{"compound": "CaZn2Sb2 (calcium zinc antimonide)", "space_group": "Amm2, no. 38", "system": "tin on the antimony site (8-fold site), 1 in every 12 substituted", "method": "r2SCAN+SOC", "remark": "doubtful: it includes the strain energy of another functional's geometry", "substitutional energy [eV]": 0.8}
{"compound": "Zr4GaPN2", "space_group": "P-6m2", "system": "C substituting for N, 1 in 8", "method": "r²SCAN", "substitutional energy [eV]": 1.3}